Calculated properties

Calculations on PtNi₆Au in P4/mmm, no. 123 (-2.25% biaxial strain in the (001) plane) with r2SCAN yield an electronic density of states near the Fermi level (within about 0.2 eV) of 1.273 states/eV per atom, a spin polarization near E_F of -75.75 % and a largest local spin magnetic moment μ_spin of 0.783 μB.